Simulation summary

Crystal & Space group & Case & Functional & Remark & Result \\
\hline
IGZO & P2/m & point defect Se_O, Ga and Zn arranged in rows, defect charge +1, total spin 1/2, O position surrounded by 2 Ga and 2 Zn at an average distance of 2.03 Å, approximate point group Cs & PBEsol on HSE06 geometries & this charge is never the stable one & net spin magnetization summed over all Ga sites 0.00 electrons; net spin magnetization summed over all In sites 0.00 electrons; net spin magnetization summed over all O sites 0.47 electrons; net spin magnetization summed over all Se sites 0.44 electrons; net spin magnetization summed over all Zn sites 0.09 electrons \\
amorphous TiO2 with 4.1×10¹⁴ OH/cm² & - & reaction Ru(tmm)(CO)3 → Ru(tmm)(CO)2* + CO (Ru(tmm)(CO)3 = tricarbonyl(trimethylenemethane)ruthenium) at a full inhibitor layer of acetylacetone (enol) (bound by Hacac + OH* → C5H7O2* + H2O; 2.0 per nm²), less one molecule per cell,, 1.46 nm² supercell, gas pressure 10 Pa & transition-state theory on r2SCAN+rVV10 & not checked against measurements; one patch of a glass that a learned potential made; with estimated vibrations & Arrhenius activation energy of the gaseous product's desorption step, 250 °C 0.24 eV; log10 A (s⁻¹) for desorption of the gaseous product at 250 °C 14.3; base-10 logarithm of the product desorption rate constant in s⁻¹ at 250 °C 12.0 \\
hexafluorobutadiene adsorbed on dried amorphous SiO2, with strained, exposed Si and 1.4 free OH per nm² & - & coverage 0.69 per nm², reacted: 1 of its C on 1 O, 1 of its C on 1 Si, inserted into a surface bond, and in the surface 1 Si-O bond opened & rev-vdW-DF2//r2SCAN+rVV10 & the same calculation in r2SCAN+rVV10 missed its lab check; one small patch, and a learned potential made the glass; the surface is metastable, as it has a lower form; other products may be lower & ΔE_ads, reactive, from the gas phase (exothermic < 0) -1.74 eV \\
4H-SiC & P63mc & Pd on C's site, on the 2b site with 4 Si neighbours at a mean 1.88 Å & HSE06 & less sure for a partly filled d or f shell; a charge may not be stable; the host's gap may be too narrow & trap level E_t − E_v (0/-) 3.04 eV; trap depth E_c − E_t (0/-) 0.10 eV \\
adsorbate-free Si(001)-(2x1) & - & band of the antisymmetric Si-Cl stretch of Cl bonded to Si (one mode per cell) at the reacting site after the step SiH2Cl2(g) → SiHCl2* + H* (at the two atoms of one dimer (bare Ge and bare Ge)), simulation cell of 2.4 nm² & r2SCAN+rVV10 & the product may have lower forms & harmonic vibrational frequency 569 cm⁻¹ \\
pristine W(110) & - & reaction [C3H9O3Si]* + HfCl4 → Cl* + [C3H9O3Si]HfCl3* at a full inhibitor layer of trimethoxy(phenyl)silane (bound by SiPh(OMe)3 → SiC9H13O3* + ½ H2; 1.3 per nm²), 1.48 nm² supercell, gas pressure 10 Pa & transition-state theory on rev-vdW-DF2//r2SCAN+rVV10 & not checked against measurements; a lower path may exist; from a constrained structure, not a true saddle; the product can fall back, so it assumes a further step that takes 1 s; the top may be a constrained point on the way into the layer; with estimated vibrations & log10(net TOF / s⁻¹) at 150 °C, without competing reactions 2.0; log10(net TOF / s⁻¹) at 250 °C, without competing reactions -0.2; log10(net TOF / s⁻¹) at 350 °C, without competing reactions -2.4 \\
pristine Mo(110) & - & reaction MoOCl4 → MoOCl3* + Cl* at a full inhibitor layer of 3-hexyne (bound by hexyne → C6H9* + ½ H2; 3.3 per nm²), 1.54 nm² supercell, gas pressure 10 Pa & transition-state theory on optB88-vdW//r2SCAN+rVV10 & not checked against measurements; the adsorbed precursor is ionized, so this holds only at about one per cell; with estimated vibrations & log10 of the forward turnover frequency in s⁻¹ at 400 °C, neglecting the reverse reaction 4.1 \\
bare Ru(0001) surface & - & intact adsorbed CH3F, surface coverage 0.99 nm⁻² & r2SCAN on r2SCAN+rVV10 geometries & - & WF after adsorption 4.38 eV \\
w-GaN with Zn at 12.5% of the metal sites and charge-balancing vacancies at 4.17% of the N sites & - & stress-free, Ga42Zn6N46 SQS supercell, one configuration & PBEsol & not checked against measurements & thickness-extensional coupling factor squared, k_t² 1.7 % \\
amorphous In-Zn-O with In:Zn = 1:1 & - & In atom (neighbours O at 2.06, 2.14, 2.15, 2.22 and 2.24 Å; nearest metal Zn at 2.90 Å; 3.84 Å from the defect) at interstitial H (charge 0; as H on metal; nearest metals Zn at 1.8 Å, Zn at 1.8 Å, Zn at 2.9 Å, Zn at 3.1 Å and In at 3.6 Å) & LAK on r2SCAN geometries & a learned potential made the glass; the isotropic part lacks core polarization; this form is never the stable one in HSE06 & ¹¹⁵In isotropic hyperfine coupling constant -77.6 MHz; principal value of A(¹¹⁵In) with the smallest magnitude -76.0 MHz; intermediate-magnitude principal value of the ¹¹⁵In hyperfine tensor -77.4 MHz; ¹¹⁵In hyperfine coupling tensor principal component (largest in magnitude) -79.5 MHz \\
HfO2(-111) (monoclinic, clean surface) & - & ordered monolayer of the sulfonic acid C8H18O3S (R-SO3H → RSO3* + H*, R = octyl, H* on a surface anion) & optB88-vdW on rev-vdW-DF2 geometries & not checked against measurements; a small difference, which magnifies errors & differential reaction energy per molecule from 2.29 to 4.58 molecules/nm² (negative = favorable) -2.4 eV \\
surface reaction Al(CH3)I2_ads → Al(CH3)I_ads + I_ads on single-crystal Cu(111) & - & - & rev-vdW-DF2 & this method puts whole depositions too far uphill; a bond is so stretched that an adsorbate may be little more than its pieces & reaction energy at infinite separation of the adsorbed species 0.01 eV \\